At the r2SCAN level, the TiMoGe2Si2(110) surface in F222, #22 (6.3 Å slab) shows an electronic DOS in a window of about ±0.2 eV centered on the Fermi energy of 0.587 states/eV per atom.
At the LDA level, hcp yttrium in P63/mmc, #194 shows an electronic DOS in a window of about ±0.2 eV centered on the Fermi energy of 1.959 states/eV per atom and a mean carrier speed at the Fermi energy of 2.562 10⁵ m/s.
According to PBEsol, the (010) surface of BaPb in Cmcm (19.4 Å film) has an electronic DOS in a window of about ±0.2 eV centered on the Fermi energy of 0.397 states/eV per atom.
According to PBEsol, the (11-20) face of MoCoNiSi3 (molybdenum cobalt nickel silicide) in R3m, #160 (3.8 Å slab) has an electronic DOS in a window of about ±0.2 eV centered on the Fermi energy of 0.989 states/eV per atom.
At the LDA level, a slab model of the (100) surface of strontium monosilicide (SrSi) (about 9 Å thick, with zirconium in place of the outermost strontium) shows an electronic DOS in a window of about ±0.2 eV centered on the Fermi energy of 1.255 states/eV per atom.
At the AM05 level, the (110) surface of Al2Cu in Pmmm (8.7 Å film) shows an electronic DOS in a window of about ±0.2 eV centered on the Fermi energy of 0.408 states/eV per atom.
According to LDA, the (110) surface of CoNiGeSi in Pmm2 (6.7 Å film) has an electronic DOS in a window of about ±0.2 eV centered on the Fermi energy of 0.645 states/eV per atom.
According to LDA, the intermetallic RuIr(110) surface in P4/mmm, #123 (7.6 Å slab) has an electronic DOS in a window of about ±0.2 eV centered on the Fermi energy of 1.147 states/eV per atom.